- orthorhombic Li₂BiNbO₆ [Amm2], +3% uniaxial strain parallel to [010]: revPBE directional harmonic mean hole mass ⟨1/m_h*⟩⁻¹ 3.054 m_e
- monoclinic W₃MoS₅Se₃ [Pm], at a pressure of 6 GPa: rev-vdW-DF2 directional harmonic mean hole mass ⟨1/m_h*⟩⁻¹ 0.652 m_e
- monoclinic ordered Si₀.₅Ge₂.₅N₄ [Pm], +1.6% biaxial strain parallel to (001), zero out-of-plane strain: RPBE (remark: doubtful) directional harmonic mean hole mass ⟨1/m_h*⟩⁻¹ 1.655 m_e
- trigonal WMoSe₂Te₂ [P3m1], under biaxial strain of -1% in the (0001) plane: MS2 directional harmonic mean hole mass ⟨1/m_h*⟩⁻¹ 1.337 m_e
- monoclinic Sc₂BAl₃N₆ [Cm]: PBEsol (remark: doubtful) directional harmonic mean hole mass ⟨1/m_h*⟩⁻¹ 2.264 m_e
- InAlSb2 [P3m1], on the lattice of GaAlSb2: r2SCAN directional harmonic mean hole mass ⟨1/m_h*⟩⁻¹ 0.185 m_e
- orthorhombic SnGe₂SiO₈ [Immm]: PBE+D3 directional harmonic mean hole mass ⟨1/m_h*⟩⁻¹ 1.349 m_e
- hexagonal ordered Na₀.₅Li₀.₅S [P6₃/mmc], under biaxial strain of +1.5% in the (0001) plane: r2SCAN directional harmonic mean hole mass ⟨1/m_h*⟩⁻¹ 0.855 m_e, elastic strain energy 2.220 meV atom⁻¹, mean in-plane stress σ_∥ (positive = tensile) 1.194 GPa
- GdInGa2O6 [Cm]: PBE (remark: doubtful) directional harmonic mean hole mass ⟨1/m_h*⟩⁻¹ 2.506 m_e
- orthorhombic In₂GaP₃ [Imm2], -1.6% uniaxial strain parallel to [010]: PBE directional harmonic mean hole mass ⟨1/m_h*⟩⁻¹ 0.167 m_e
- HfZrSnS6 [P3m1], -1% biaxial strain in the (0001) plane: PBE+D3(BJ) directional harmonic mean hole mass ⟨1/m_h*⟩⁻¹ 0.722 m_e, elastic strain energy 2.492 meV atom⁻¹, mean in-plane stress σ_∥ (positive = tensile) -1.726 GPa
- rhombohedral Ag₆SiMoO₈ [R3]: PBEsol+U (remark: doubtful: it relaxed to a cell whose proportions differ from the given one's by over 8%) directional harmonic mean hole mass ⟨1/m_h*⟩⁻¹ 3.511 m_e
- orthorhombic Ge₂N₂O [Cmc2₁]: PBEsol directional harmonic mean hole mass ⟨1/m_h*⟩⁻¹ 1.542 m_e
- tetragonal GaHfTaO₆ [P4₂nm], at a pressure of 7.5 GPa: PBE directional harmonic mean hole mass ⟨1/m_h*⟩⁻¹ 1.865 m_e
- orthorhombic GeO₂ [Pccn]: PBE directional harmonic mean hole mass ⟨1/m_h*⟩⁻¹ 2.681 m_e
- In6P5As [P3m1]: revPBE directional harmonic mean hole mass ⟨1/m_h*⟩⁻¹ 0.131 m_e